Computed values

Compound  Symmetry  Theory  Calculated band gap [eV]
BaCuBiTe3  P21/m  AK13  0.95